Simulation summary

* bilayer of GaSe-type Ga2SSe (Se-Ga-Ga-S from the bottom) on H-MoTe2 midway between AbA BaaB and AbA CbbC stacking, bottom-up stacking notation, uppercase anions, strained into a commensurate 1×1 cell: optB86b-vdW (remark: not checked against measurements; sensitive to the choice of valence shells) energy relative to AbA BaaB stacking 21.98 meV per unit cell, distance from the top atomic plane of the lower layer to the bottom atomic plane of the upper layer 3.479 Å
* an antiparallel bilayer of GaSe-type AlS on H-MoTe2 with its upper layer shifted 5/12 of the cell's long diagonal from AbA AccA stacking, sites lettered from the bottom, anions in capitals, strained to a common lattice, AbA BaaB is at 1/3: r2SCAN+rVV10 (remark: not checked against measurements) energy relative to AbA BaaB stacking 8.56 meV per unit cell, distance from the top atomic plane of the lower layer to the bottom atomic plane of the upper layer 3.509 Å, electrostatic potential difference (vacuum above minus vacuum below) 63.3 mV